{"compound": "thermal ALD of Ru on Ru(0001) from Ru(CH3)Cp(CO)2, then NH3, then H2", "system": "doses: 10 Pa for 2 s then 100 Pa for 10 s then 100 Pa for 10 s, with 5 s purges", "method": "a mean-field microkinetic model on rev-vdW-DF2 (worse than guessing on published processes)", "remark": "this model missed its lab check; the model has no sink for the precursor's carbon, so any that stays limits growth; no growth of Ru, with solid C favoured; that may be false, as this functional puts deposition too far uphill", "net Ru gain per ALD cycle at a substrate temperature of 200 °C [atoms/nm²]": 0.00, "net Ru gain per ALD cycle at a substrate temperature of 300 °C [atoms/nm²]": 0.00}